Calculated properties

hydroxyl-terminated alpha-Al2O3(1-102) with 4.1 terminal and 4.1 bridging OH groups per square nanometer, surface O atom (bonded to 3 Al; 1.4 Å below the surface's top heavy atom; one of 5 alike); r2SCAN+rVV10; shortest bond length O-Al 1.77 Å; longest bond length O-Al 1.93 Å